Calculated properties

formula & space group & system & theory & remark & result \\
\hline
intermetallic TaNbAl6 & P4/mmm, tetragonal & - & PBEsol & - & density of states within about 0.2 eV of the Fermi level 0.133 states/eV per atom \\
intermetallic MgPdZn2 & Fm-3m, cubic & - & PBEsol & - & density of states within about 0.2 eV of the Fermi level 0.279 states/eV per atom; mean Fermi velocity 11.78 10⁵ m/s \\
MgFeO2 & R-3m & - & PBE & - & density of states within about 0.2 eV of the Fermi level 0.448 states/eV per atom; mean Fermi velocity 1.932 10⁵ m/s; spin polarisation near the Fermi level -100 %; largest spin moment on one atom 3.560 μB \\
CuO & P42/mmc & +2.4% biaxial strain in the (001) plane, other dimensions held & PBEsol & - & density of states within about 0.2 eV of the Fermi level 0.545 states/eV per atom; mean Fermi velocity 3.064 10⁵ m/s; energy relative to the unstrained cell 10.61 meV/atom; mean in-plane stress, positive in tension 6.659 GPa \\
zinc germanium nitride & P-6m2, hexagonal & - & r2SCAN+rVV10 & - & density of states within about 0.2 eV of the Fermi level 0.347 states/eV per atom; mean Fermi velocity 3.361 10⁵ m/s \\
Cd3S2Te & P-3m1, trigonal & - & PBE & - & density of states within about 0.2 eV of the Fermi level 0.185 states/eV per atom \\
GaBNP & P3m1 & at 2 GPa & rev-vdW-DF2 & - & density of states within about 0.2 eV of the Fermi level 0.151 states/eV per atom; mean Fermi velocity 12.07 10⁵ m/s \\
YGa3N4 & Pmmm & on the lattice of YIn3N4 & PBEsol & doubtful & density of states within about 0.2 eV of the Fermi level 0.145 states/eV per atom \\
C15 ZrMn2 & Fd-3m, cubic & - & PBEsol & - & density of states within about 0.2 eV of the Fermi level 1.107 states/eV per atom; spin polarisation near the Fermi level 40.00 %; largest spin moment on one atom 0.829 μB \\
silicon carbide & P-6m2, hexagonal & - & r²SCAN & - & density of states within about 0.2 eV of the Fermi level 0.262 states/eV per atom; mean Fermi velocity 11.40 10⁵ m/s; energy relative to the R3m structure 1480 meV/atom \\
Sb & Pm-3m & - & PBEsol & - & density of states within about 0.2 eV of the Fermi level 0.499 states/eV per atom; mean Fermi velocity 15.81 10⁵ m/s \\
tantalum molybdenum nitride TaMoN2 & P-3m1, trigonal & (10-10)-plane biaxial strain: +1.6%, cell clamped out of plane & PBE & - & density of states within about 0.2 eV of the Fermi level 0.425 states/eV per atom; mean Fermi velocity 5.794 10⁵ m/s; energy relative to the unstrained cell 13.54 meV/atom; mean in-plane stress, positive in tension 12.29 GPa \\
intermetallic LiCuAl2 & Fm-3m, cubic & in the unit cell of LiPdAl2 & r²SCAN & - & density of states within about 0.2 eV of the Fermi level 0.213 states/eV per atom; mean Fermi velocity 9.241 10⁵ m/s \\
CsCl-type VMn & - & sheared by +5.4% between the [001] and [110] axes & WC & doubtful & density of states within about 0.2 eV of the Fermi level 0.366 states/eV per atom \\
hafnium nickel silicide HfNi2Si2 & I4/mmm, tetragonal & (001)-plane biaxial strain: +2.4% & rSCAN & - & density of states within about 0.2 eV of the Fermi level 0.462 states/eV per atom \\
InBSb2 & P3m1 & - & PBE+D3(BJ) & - & density of states within about 0.2 eV of the Fermi level 0.243 states/eV per atom; mean Fermi velocity 4.758 10⁵ m/s \\
TiSiCSn & Pmm2 & - & PBEsol & - & density of states within about 0.2 eV of the Fermi level 0.693 states/eV per atom; mean Fermi velocity 2.653 10⁵ m/s; spin polarisation near the Fermi level 3.32 %; largest spin moment on one atom 0.562 μB \\
Cd2SSe & R-3m & on the lattice of Sn2SSe & PBEsol & doubtful & density of states within about 0.2 eV of the Fermi level 0.153 states/eV per atom \\
TaMoS3Se & P3m1, trigonal & under uniaxial strain of +2% in the [1-100] direction & r2SCAN+rVV10 & - & density of states within about 0.2 eV of the Fermi level 0.400 states/eV per atom \\
hafnium zirconium titanium silicide HfZr2TiSi4 & Pm, monoclinic & (001)-plane biaxial strain: +3%, cell clamped out of plane & PBE & - & density of states within about 0.2 eV of the Fermi level 0.296 states/eV per atom; energy relative to the unstrained cell 30.14 meV/atom; mean in-plane stress, positive in tension 8.979 GPa \\
cobalt indium antimonide Co2InSb & C2/m, monoclinic & (100)-plane biaxial strain: -4.5%, cell clamped out of plane & vdW-DF-C09 & - & density of states within about 0.2 eV of the Fermi level 0.810 states/eV per atom \\
intermetallic Li2Ag & P6/mmm, hexagonal & - & r²SCAN & - & density of states within about 0.2 eV of the Fermi level 0.318 states/eV per atom; mean Fermi velocity 8.659 10⁵ m/s \\
AuSbPBr & P3m1, trigonal & - & PBE+D3(BJ) & - & density of states within about 0.2 eV of the Fermi level 0.381 states/eV per atom \\
copper bismuth oxide CuBiO2 & P4mm, tetragonal & - & r²SCAN & - & density of states within about 0.2 eV of the Fermi level 0.180 states/eV per atom; mean Fermi velocity 5.270 10⁵ m/s \\
vanadium disulfide & Pnnm, orthorhombic & - & LDA & - & density of states within about 0.2 eV of the Fermi level 0.748 states/eV per atom; spin polarisation near the Fermi level 25.54 %; largest spin moment on one atom 0.680 μB \\
tantalum molybdenum selenide TaMoSe4 & P-6m2, hexagonal & uniaxial [1-100] strain of +2.4%, laterally clamped & PBE+D3(BJ) & - & density of states within about 0.2 eV of the Fermi level 0.436 states/eV per atom; energy relative to the unstrained cell 5.948 meV/atom; uniaxial stress, positive in tension 3.830 GPa \\
zirconium tantalum tungsten carbide ZrTa3WC5 & Cm, monoclinic & (010)-plane biaxial strain: +0.75% & PBEsol & - & density of states within about 0.2 eV of the Fermi level 0.327 states/eV per atom; energy relative to the unstrained cell 2.455 meV/atom; mean in-plane stress, positive in tension 4.741 GPa \\
niobium molybdenum sulfide NbMoS4 & P-6m2, hexagonal & - & rVV10 & - & density of states within about 0.2 eV of the Fermi level 0.462 states/eV per atom \\
titanium nitride & - & in the unit cell of HfN & PBEsol & - & density of states within about 0.2 eV of the Fermi level 0.540 states/eV per atom; mean Fermi velocity 5.833 10⁵ m/s \\
Nb2SeTe3 & - & sheet, +0.8% uniaxial strain along a shortest lattice vector & WC & - & density of states within about 0.2 eV of the Fermi level 0.897 states/eV per atom \\
intermetallic MoMn & Cmmm, orthorhombic & under uniaxial strain of -0.5% in the [100] direction & LDA & - & density of states within about 0.2 eV of the Fermi level 1.093 states/eV per atom; mean Fermi velocity 4.034 10⁵ m/s; spin polarisation near the Fermi level 40.33 %; largest spin moment on one atom 1.356 μB \\
IrCuAl6 & P-6m2 & at 1.5 GPa & optB88-vdW & - & density of states within about 0.2 eV of the Fermi level 0.331 states/eV per atom \\